DFT results

r2SCAN and r2SCAN+rVV10 predicts that Ag₂InGaTe₂Se₂ (space group C2) has a low-frequency dielectric constant of 11.6.

r²SCAN predicts that Y₂ZrO₅ (space group Pnma) (at 300 K) has a phonon frequency below which 50% of the heat is carried for a grain size of 100 nm of 95 cm⁻¹ and a phonon frequency below which 90% of the heat is carried for a grain size of 100 nm of 230 cm⁻¹.

r²SCAN gives YbNbO₄ (space group C2/c) (at 300 K) a third-order force as a percentage of the second-order force for classical thermal displacements of 14, a 4ph percentage of the scattering rate of heat-carrying modes of 6 and an off-diagonal contribution to lattice thermal conductivity in percent of 7.

r2SCAN+U gives CoNbO₄ (space group C2/m) (at 600 K) a phonon frequency below which 50% of the heat is carried of 88 cm⁻¹ and a phonon frequency below which 90% of the heat is carried of 294 cm⁻¹.